First-principles data

Formula; Case; Theory; Remark; Accepting-mode phonon energy ħΩ for charge state +1, along the +1/0 configuration coordinate [meV]; Franck–Condon shift d_FC in charge state 0, from the geometry of charge state +1 [eV]; Electron–phonon coupling strength (Huang–Rhys factor) in charge state 0, from the geometry of charge state +1; Accepting-mode phonon energy ħΩ for charge state 0, along the +1/0 configuration coordinate [meV]; Spectral width of the emission at T = 0 K (e⁻ capture, initial q = +1) [eV]
monoclinic hafnia; Ba-vacancy pair (Ba_Hf–Va_O), on the O site with 3 Hf neighbours at a mean 2.08 Å, net spin 1 μB at charge +1 and 0 μB at charge 0; DD-r2SCAN; "one charge is never the lowest (negative U); such values missed their lab check"; 30; 1.42; 38; 33; 0.58